LAK on r2SCAN geometries predicts that a Zn atom (bonded to 4 O; 3.67 Å from the defect) at an O vacancy holding one H (charge +1; as H on metal; the missing O was bonded to 4 Zn; nearest metals Zn at 1.8 Å, Zn at 1.8 Å, Zn at 2.0 Å, Zn at 2.4 Å and Zn at 3.1 Å) in amorphous indium zinc oxide with an atomic In:Zn ratio of 1:2 (remark: such values missed their lab check; a learned potential made the glass) has a QCC C_Q for Zn-67 of -12.7 MHz.

r2SCAN meta-GGA predicts that a Zn atom (bonded to 4 O and 1 H; to 4 O without the defect; 1.79 Å from the defect) at an O vacancy holding one H (charge +1; as H on metal; the missing O was bonded to 1 Ga and 3 Zn; nearest metals Zn at 2.0 Å, Zn at 2.0 Å, Ga at 2.1 Å, Zn at 2.1 Å and Ga at 3.2 Å) in amorphous gallium zinc oxide with an atomic Ga:Zn ratio of 1:1 (remark: such values missed their lab check; a learned potential made the glass) has a QCC C_Q for Zn-67 of -16.3 MHz and an asymmetry parameter η of the electric field gradient tensor of 0.57.

r2SCAN meta-GGA predicts that a Zn atom (bonded to 4 O; 2.67 Å from the defect) at interstitial H (charge +1; as a hydroxyl; nearest metals Zn at 2.5 Å, Zn at 2.6 Å, Zn at 2.6 Å, Zn at 2.7 Å and Zn at 2.7 Å) in amorphous gallium zinc oxide with an atomic Ga:Zn ratio of 1:5 (remark: such values missed their lab check; a learned potential made the glass; includes a lasting rearrangement of the glass) has a QCC C_Q for Zn-67 of 25.8 MHz and an asymmetry parameter η of the electric field gradient tensor of 0.37.

HSE06 on r2SCAN geometries predicts that a Zn atom (bonded to 4 O; 2.58 Å from the defect) at interstitial H (charge +1; as a hydroxyl; nearest metals Zn at 2.4 Å, Zn at 2.4 Å, Zn at 2.6 Å, Zn at 2.6 Å and In at 2.6 Å) in amorphous indium zinc oxide with an atomic In:Zn ratio of 1:3 (remark: such values missed their lab check; a learned potential made the glass) has a QCC C_Q for Zn-67 of 23.9 MHz.

LAK on r2SCAN geometries gives a Zn atom (bonded to 4 O; 3.53 Å from the defect) at an O vacancy holding two H (charge 0; as two H on metals; the missing O was bonded to 2 In and 2 Zn; nearest metals Zn at 2.1 Å, Zn at 2.1 Å, In at 2.2 Å, In at 2.8 Å and Zn at 3.2 Å) in amorphous indium zinc oxide with an atomic In:Zn ratio of 1:5 (remark: such values missed their lab check; a learned potential made the glass) a QCC C_Q for Zn-67 of 8.5 MHz.

r2SCAN meta-GGA predicts that a Zn atom (bonded to 4 O; 3.71 Å from the defect) at an O vacancy holding one H (charge -1; as H on metal; the missing O was bonded to 2 Ga and 2 Zn; nearest metals Zn at 1.8 Å, Zn at 2.2 Å, Ga at 2.7 Å, Ga at 3.1 Å and Ga at 3.4 Å) in amorphous mixed oxide of indium, gallium and zinc in the atomic proportions 1:3:6 (remark: such values missed their lab check; a learned potential made the glass; it may ionize in a larger cell; metals trap two of the electrons, and in HSE06 such forms are almost never as stable as charge +1) has a QCC C_Q for Zn-67 of 29.4 MHz and an asymmetry parameter η of the electric field gradient tensor of 0.41.

r2SCAN with semicore states predicts that a Zn atom (bonded to 4 O at 1.86 to 2.30 Å) in amorphous gallium zinc oxide with an atomic Ga:Zn ratio of 1:2 (defect-free quenched configuration #6) (remark: such values missed their lab check; a learned potential made the glass; the sign means little, as η is near 1) has a QCC C_Q for Zn-67 of 43.5 MHz.